Simulation summary

Calculations on the (11-20) surface of MgPt2Ga in P63/mmc (10.6 Å film) with rev-vdW-DF2 (remark: doubtful: it includes the strain energy of another functional's geometry) yield a surface energy of 1.40 J/m2.